DFT results

At the DFT (PBE) level, FeTeO4F (C2/c, #15) (remark: not the ground state; doubtful: the gap is so narrow that the bands may be inverted) shows a hole effective mass m_h* harmonically averaged over directions of 0.851 m_e.

According to LDA+U, ordered InAl0.5Ga0.5ZnO4 (R3m, #160) has a hole effective mass m_h* harmonically averaged over directions of 3.464 m_e.

According to DFT (r2SCAN), a sheet of MoSSe (P63mc) (2 layers) has a hole effective mass m_h* harmonically averaged over directions of 1.123 m_e.

At the SCAN level, ordered Ga0.75Al0.25P0.75Sb0.25 (Pmm2, #25) shows a hole effective mass m_h* harmonically averaged over directions of 0.203 m_e.

According to DFT (PBE), ordered Sn0.25Ge0.25Si0.5O2 (P1, #1) has a hole effective mass m_h* harmonically averaged over directions of 3.147 m_e.

At the DFT-LDA level, an isolated sheet of PbI2 (lead diiodide) (Cmce, #64) (3L) shows a hole effective mass m_h* harmonically averaged over directions of 1.005 m_e.

According to DFT (PBEsol), ordered InAl0.5Ga0.5O3 (R3, #146) has a hole effective mass m_h* harmonically averaged over directions of 1.664 m_e, a Hill-averaged shear modulus G_H of 86.65 GPa, a Hill-averaged Young's modulus of 223.8 GPa, a highest zone-center phonon frequency of the computed cell of 652.3 cm⁻¹, an alloy formation enthalpy from the R3c parent compounds InAlO3 and InGaO3 of 3.814 meV/atom and a Poisson's ratio ν_H in the Hill approximation of 0.291.

According to DFT (r2SCAN), Sn2Si9Ge (Fmm2, #42) has a hole effective mass m_h* harmonically averaged over directions of 0.237 m_e, a Hill-averaged shear modulus G_H of 43.18 GPa, a Hill-averaged Young's modulus of 108.6 GPa, a highest zone-center phonon frequency of the computed cell of 491.6 cm⁻¹, an alloy formation enthalpy from the Fmm2 parent compounds SnSi3 and Si3Ge of 4.364 meV/atom and a Poisson's ratio ν_H in the Hill approximation of 0.258.